Calculated properties

gaseous Ti(NMe2)2(OH)2, name: bis(dimethylamido)dihydroxotitanium by ωB97M-V without VV10//ωB97X-D3(BJ) (remark: not checked against measurements) -> α_iso (static, electronic) 17.8 Å³